Simulation summary

orthorhombic Ba$_{5}$CaSi$_{2}$O$_{2}$ (Imm2, orthorhombic)
functional: hybrid DFT (HSE06)
remark: doubtful: it includes the strain energy of another functional's geometry
energy of mixing from Ca3SiO and Ba3SiO in the Imma structure: 36.42 meV/atom

monoclinic Ba$_{2}$CaSiO (C2/m, monoclinic)
functional: hybrid DFT (HSE06)
remark: doubtful: it includes the strain energy of another functional's geometry
energy of mixing from Ca3SiO and Ba3SiO in the Imma structure: 68.33 meV/atom